Computed values

compound	symmetry	system	method	remark	result
hexagonal intermetallic YPd$_{2}$Al	P6$_{3}$/mmc	-	HSE12	-	density of states within about 0.2 eV of the Fermi level 0.432 states/eV per atom
AuAg2	C2/m	-	PBEsol	-	density of states within about 0.2 eV of the Fermi level 0.263 states/eV per atom
W2MoAl	P42/mmc	-	HSE06	-	density of states within about 0.2 eV of the Fermi level 0.342 states/eV per atom
orthorhombic La$_{5}$Si (lanthanum silicide)	Cmmm	-	r²SCAN+D3(BJ)-ATM	-	density of states within about 0.2 eV of the Fermi level 1.207 states/eV per atom
orthorhombic La$_{2}$Cu$_{4}$Zn$_{2}$GaSn	C222	-	PBEsol	-	density of states within about 0.2 eV of the Fermi level 0.638 states/eV per atom
tetragonal intermetallic Zr$_{2}$Cd$_{3}$	P4/nmm	-	vdW-DF-cx	doubtful	density of states within about 0.2 eV of the Fermi level 0.699 states/eV per atom
SrPbP	P4/nmm	at 3 GPa	N12	-	density of states within about 0.2 eV of the Fermi level 0.239 states/eV per atom
monoclinic intermetallic NiTi	P2$_{1}$/m	-	PBEsol	doubtful: it relaxed to a cell whose proportions differ from the given one's by over 8%	density of states within about 0.2 eV of the Fermi level 0.689 states/eV per atom; mean Fermi velocity 2.096 10⁵ m/s